| formula | system | method | remark | result |
|---|---|---|---|---|
| gaseous GeF4 | name: germanium tetrafluoride | binary-encounter-Bethe (BEB) theory on G0W0 levels//ωB97X-D3(BJ) | not checked against measurements | total EI cross section (20 eV) 0.675 Å²; total EI cross section (30 eV) 2.82 Å²; total EI cross section (50 eV) 5.24 Å²; total EI cross section (70 eV) 6.32 Å²; total EI cross section (100 eV) 6.85 Å²; total EI cross section (200 eV) 6.36 Å² |
| gaseous SbF5 | name: antimony pentafluoride | binary-encounter-Bethe (BEB) theory on Hartree-Fock orbitals with an ωB97M-V threshold | not checked against measurements; its ionization threshold is unsure | total EI cross section (20 eV) 0.386 Å² |